First-principles data

r2SCAN gives the (100) face of Zn2NCl (space group Pna21) an E_surf of 0.73 J/m^2.
r2SCAN gives IrB2H (space group P2/c) a ρ_calc of 8.32 g/cc, a decomposition energy (negative if stable) of 188 meV per atom, a cohesive energy E_c of 5.46 eV atom⁻¹ and a DOS at the Fermi level of 0.18 per eV per atom.
r2SCAN predicts that Mg2Gd2LiNaSi2O8F4 (space group I41/acd) has an incompressibility of 119 GPa.
r2SCAN gives intermetallic Ba2Pt2ZnIn (space group P-4m2) a shear modulus G of 10 GPa and a Young's modulus of 28 GPa.
PBEsol predicts that the zirconium antimonide ZrSb2 (space group I4/mcm) has a ΔE_f of -0.61 eV atom⁻¹.
HSE06 gives Sr4Bi6Se13 (space group P21/m) a theoretical E_g (direct) of 0.89 eV and a bandgap calculated with spin–orbit coupling (SOC) of 0.47 eV.
r2SCAN predicts that KB4C2N3 (space group Cmcm) has a V/N of 13.6 A^3/atom.
r2SCAN predicts that TiGeO4 (space group Cmcm) has a ΔE_f of -2.44 eV atom⁻¹.
HSE06 predicts that Sn2Ag15P15N32 (space group I-4) has a total magnetic moment per atom of 0.00 μB/atom.
HSE06 gives LaBi3O6 (space group Ia-3) a theoretical E_g (direct) of 3.87 eV.
the study of a defect in HSE06 (on r²SCAN's structures) gives F replacing O in potassium barium vanadium oxide KBaVO4 (space group Pnma) a defect acceptor ionization energy E_A − E_V calculated with HSE06 of 5.26 eV, a HSE06 depth of the defect's deepest level from the nearer band edge of 2.19 eV and a dopant donor level below the CBM (HSE06) of 2.19 eV.
r²SCAN+U predicts that the nickel niobium tungsten oxide Ni8Nb15WO48 (space group P1) has a shear modulus G of 77 GPa and a Young's modulus of 200 GPa.
r²SCAN+rVV10 predicts that the (02-21) face of indium gallium sulfide InGa3S5 (space group R32) has an E_surf of 0.37 J/m^2.
r²SCAN+rVV10 predicts that AlBeMgAgSe4 (space group I-4) has a shear modulus G of 23 GPa and a Young's modulus of 62 GPa.
r2SCAN gives the sodium aluminum selenide NaAlSe2 (space group Cc) a ρ_calc of 3.47 g/cc, a decomposition energy (negative if stable) of -61 meV per atom and a cohesive energy E_c of 3.66 eV atom⁻¹.
PBEsol predicts that the hafnium osmium telluride Hf6OsTe2 (space group P-62m) has a shear modulus G of 64 GPa and a Young's modulus of 166 GPa.
r2SCAN predicts that the titanium oxide Ti6O7 (space group R-3) (remark: the magnetic order is undecided) has a total magnetic moment per atom of 0.00 μB/atom.
HSE06 gives the sodium bismuth oxide NaBiO3 (space group P-31c) a theoretical bandgap energy of 2.78 eV. Experimentally, NaBiO3 (R-3) has a band gap of 2.53 eV.
r²SCAN+rVV10 predicts that the actinium oxide AcO (space group P-3m1) has a ρ_calc of 8.46 g/cc, a decomposition energy (negative if stable) of 28 meV per atom, a cohesive energy E_c of 6.37 eV atom⁻¹ and a DOS at the Fermi level of 0.13 per eV per atom.
r²SCAN+rVV10 gives intermetallic Ba2Bi (space group I4/mmm) a ΔE_f of -1.01 eV atom⁻¹.
r²SCAN+rVV10 gives ScSbO4 (space group P-421m) a shear modulus G of 102 GPa and a Young's modulus of 262 GPa.
r2SCAN gives the (10-11) face of intermetallic Fe3Ga2 (space group R-3m) an E_surf of 1.63 J/m^2.
r2SCAN gives V9RhCr2Mg6O24 (space group C2/m) a ΔE_f of -2.64 eV atom⁻¹.
r2SCAN gives Sr4O5 (space group P4/mmm) a ρ_calc of 4.84 g/cc and a cohesive energy E_c of 5.00 eV atom⁻¹.